Computed values

formula; space group; case; theory; remark; result
MgSr2Zn; P4/mmm, no. 123; under +2.25% shear between [100] and [001]; HISS; without LO-TO splitting; highest-frequency Γ mode without LO–TO splitting 165 cm⁻¹
CdS2Se3Sn4; R3m, no. 160; -; DFT (r2SCAN); -; average volume per atom 35.0 A^3/atom
CHfN3Ti3; P4mm, no. 99; -; AM05; -; near-Fermi-level density of states (DOS, window half-width ≈ 0.2 eV) 0.347 states/eV per atom
Br2INa; R-3m, no. 166; -; DFT-PBEsol; -; electron effective mass 0.40 mₑ